{"formula": "magnesium indium telluride", "sg": "#82", "xc": "r2SCAN+rVV10 shifted to the HSE06 gap", "refractive index at 589 nm (across c)": 3.31, "refractive index at 589 nm (along c)": 3.28}